DFT results

## W6CoPt (space group No. 123)
PBEsol results
formation energy: 0.1 eV/atom